First-principles data

| Compound | Space group | Method | Magnetic moment [μB per atom] |
|---|---|---|---|
| TiVF<sub>6</sub> | Fm-3m, #225 | r²SCAN+U | 0.38 |